Calculated properties

compound; case; method; remark; result
low-cristobalite SiO2(101) (single-silanol coverage: 4.9 nm⁻²); band of the umbrella of CH3 bonded to O (3 modes per cell) at the reacting site before the step O-Hf(OMe)3* + H2S → O-Hf(OMe)2(SH)* + MeOH (earlier: Hf(OMe)4 monomer binds at O-H and loses OMe as MeOH), simulation cell of 1.6 nm²; rev-vdW-DF2; such values missed their lab check in r2SCAN+rVV10; harmonic wavenumber (intensity-weighted mean) 1427 cm-1
otherwise H-covered Si(110); "band of the umbrella of SiH3 bonded to Ge (mixed with the umbrella of SiH3 bonded to Si; one mode per cell) at the reacting site after the step Si2H6(g) → SiH3* + SiH3* (at two bonded surface atoms (bare Si and bare Ge)), 1.3 nm² cell"; r2SCAN+rVV10; the product may have lower forms; "harmonic wavenumber 854 cm-1; harmonic wavenumber with D in place of H 631 cm-1"
β-Si3N4(0001) with 6.0 NH2/nm² and 6.0 NH/nm²; "band of the twist of CH2 bonded to C and N (the higher in wavenumber of 2 such; one mode per cell) at the reacting site before the step N-Hf(NH2)(NEtMe)2* + NH3 → N-Hf(NH2)2(NEtMe)* + HNEtMe (earlier: Hf(NEtMe)4 binds at N-H and loses NEtMe as HNEtMe, then NH3 replaces the grafted group's NEtMe with NH2, releasing HNEtMe), simulation cell of 1.5 nm²"; PBEsol; such values missed their lab check in r2SCAN+rVV10; harmonic wavenumber 1277 cm-1